| crystal | case | method | Rh 4d component of the MO hosting the attached electron after dissociation of the anion [%] | C 2p component of the MO hosting the attached electron after dissociation of the anion [%] | O 2p component of the MO hosting the attached electron after dissociation of the anion [%] | root-mean-square radius of the orbital occupied by the excess electron in the dissociated anion [angstrom] |
|---|---|---|---|---|---|---|
| gaseous RhCp(CO)(N2) | name: carbonyl(cyclopentadienyl)(dinitrogen)rhodium | ωB97M-V//ωB97X-D3(BJ) | 62 | 32 | 4 | 1.8 |